We ran DFT-PBEsol on orthorhombic CdZn₃ in No. 25 (uniaxially strained by -1.6% along [010]) (remark: doubtful: it relaxed to a cell whose proportions differ from the given one's by over 8%) and found that its density of states within about 0.2 eV of the Fermi level is 0.244 states/eV per atom, its mean Fermi velocity is 9.792 10⁵ m/s, its energy relative to the unstrained cell is 0.745 meV/atom and its uniaxial stress, positive in tension is -1.111 GPa.